W3GaC [Pm-3m] | r2SCAN | average DOS within approximately ±0.2 eV of the Fermi level 0.508 states/eV per atom
ordered Hf0.5Zr0.5Ni3 [P-6m2], under uniaxial strain of +3% in the [11-20] direction | revPBE | average DOS within approximately ±0.2 eV of the Fermi level 0.262 states/eV per atom